Ba2 Hf1 O6 Ru1 [P4/mmm], (001) biaxial strain, ε = -1.6% by SevenNet-0 (machine-learned potential) (remark: not the ground state) -> strain-induced change in total energy 6.603 meV per atom, mean in-plane stress (negative in compression) -4.756 GPa
Al4 As2 P1 Sb1 [R3m], +1% uniaxial deformation along [0001] by MACE-MPA-0 (machine-learned potential) -> strain-induced change in total energy 0.807 meV per atom, uniaxial tensile stress (negative in compression) 1.074 GPa
ZnO [F-43m], -0.5% biaxial strain in the (111) plane by PBE -> strain-induced change in total energy 0.450 meV per atom, mean in-plane stress (negative in compression) -1.176 GPa
Se4 Ti5 [I4/m], (001) biaxial strain, ε = +0.75% by PET-MAD-S 1.6 (machine-learned potential) -> strain-induced change in total energy 1.171 meV per atom, mean in-plane stress (negative in compression) 1.354 GPa
Ga1 In1 P2 [Cm], -0.75% uniaxial deformation along [100] by GFN1-xTB (tight binding) -> strain-induced change in total energy 0.381 meV per atom, uniaxial tensile stress (negative in compression) -0.662 GPa
Al2PAs [R3m], +2.4% biaxial strain in the (0001) plane by PET-OMat-S (machine-learned potential) -> strain-induced change in total energy 12.74 meV per atom, mean in-plane stress (negative in compression) 3.715 GPa
As7 Ga4 In4 Sb1 [Amm2], -1.6% uniaxial deformation along [100] by PBEsol -> strain-induced change in total energy 1.707 meV per atom, uniaxial tensile stress (negative in compression) -1.330 GPa
Ba1 O6 Sn1 Sr1 Ti1 [Pmmm], uniaxial [001] strain of +1.5%, laterally clamped by SevenNet-0 (machine-learned potential) -> strain-induced change in total energy 2.567 meV per atom, uniaxial tensile stress (negative in compression) 4.050 GPa
Ga1 In1 P1 Sb1 [Pmm2], (001) biaxial strain, ε = -0.8% by PBE -> strain-induced change in total energy 0.966 meV per atom, mean in-plane stress (negative in compression) -0.659 GPa
Hf1 O8 Ti1 Zr2 [C222], (001) in-plane biaxial strain of -3%, no out-of-plane cell relaxation by PBEsol -> strain-induced change in total energy 31.54 meV per atom, mean in-plane stress (negative in compression) -13.04 GPa
Al1 As4 Ga3 [P3m1], -1.5% uniaxial deformation along [0001] by PBEsol -> strain-induced change in total energy 2.296 meV per atom, uniaxial tensile stress (negative in compression) -2.120 GPa
nantokite (CuCl), (110) biaxial strain, ε = -0.75% by PBE -> strain-induced change in total energy 0.495 meV per atom, mean in-plane stress (negative in compression) -0.433 GPa
Ge1 Si5 W3 [Imm2], +2.25% [100]/[001] shear strain by MACE-MPA-0 (machine-learned potential) -> strain-induced change in total energy 3.774 meV per atom, shear stress 3.900 GPa
Fe1 Ni1 Pd1 Pt1 [P4/mmm], (001) in-plane biaxial strain of +2.4%, no out-of-plane cell relaxation by PBEsol (remark: doubtful) -> strain-induced change in total energy 21.49 meV per atom
Nb1 O4 Sc1 [Cmmm], (010) biaxial strain, ε = +2.4% by MACE-MPA-0 (machine-learned potential) -> strain-induced change in total energy 20.98 meV per atom, mean in-plane stress (negative in compression) 10.87 GPa
Ba2FeNbO6 [P4/mmm], +2% biaxial strain in the (001) plane, other dimensions held by PET-OMat-S (machine-learned potential) -> strain-induced change in total energy 11.84 meV per atom, mean in-plane stress (negative in compression) 6.413 GPa
Cd5 S2 Se2 Te1 [I-4m2], (100) biaxial strain, ε = +0.75% by Stillinger-Weber (force field) -> strain-induced change in total energy 1.014 meV per atom, mean in-plane stress (negative in compression) 0.777 GPa
Cd1 O2 Zn1 [R3m], (0001) biaxial strain, ε = -1% by PBE -> strain-induced change in total energy 1.522 meV per atom, mean in-plane stress (negative in compression) -1.538 GPa
Cl1 Na3 O1 [Pm-3m], (001) biaxial strain, ε = +1% by MACE-MPA-0+D3(BJ) (machine-learned potential) -> strain-induced change in total energy 0.833 meV per atom, mean in-plane stress (negative in compression) 0.711 GPa
AsTe [Fm-3m], +0.5% biaxial strain in the (111) plane by PET-OMat-S (machine-learned potential) -> strain-induced change in total energy 0.120 meV per atom, mean in-plane stress (negative in compression) 0.180 GPa
As2Te3, sheet, +1.5% uniaxial strain along a shortest lattice vector, other dimensions held by PET-MAD-S 1.6+D3(BJ) (machine-learned potential) -> strain-induced change in total energy 1.001 meV per atom, 2D uniaxial stress σ (positive in tension) 0.514 N/m
CuAu-ordered Ga2SbAs, +2.25% [110]/[001] shear strain by LDA -> strain-induced change in total energy 1.776 meV per atom, shear stress 1.011 GPa
Co1 Cu1 Ni1 [I4mm], -0.5% uniaxial deformation along [110] by EAM (force field) -> strain-induced change in total energy 0.095 meV per atom, uniaxial tensile stress (negative in compression) -0.537 GPa
R8 Si, (0001) biaxial strain, ε = +1% by PBEsol -> strain-induced change in total energy 2.142 meV per atom, mean in-plane stress (negative in compression) 1.977 GPa